[rev-vdW-DF2] Ir(hexafluoroacetylacetonate)* + O* → Ir* + CF3C(O)2CHC(CF3)O* on Ir(100), hfac: hexafluoroacetylacetonate (remark: this method puts whole depositions too far uphill): reaction energy E_rxn, non-interacting separate adsorbates = 0.44 eV
[optB88-vdW//rev-vdW-DF2] ligand dissociation step (cyclo[C(CHCH3)CHCHCHCH])Rh(CHD)(ad) → cyclo[C(CHCH3)CHCHCHCH](ad) + Rh(CHD)(ad) on the (100) facet of Rh, chd: 1,3-cyclohexadiene (remark: this method puts whole depositions too far uphill; a bond is so stretched that an adsorbate may be little more than its pieces; an adsorbate's ring lies on the surface, and has nearly left its metal): reaction energy E_rxn, non-interacting separate adsorbates = -0.19 eV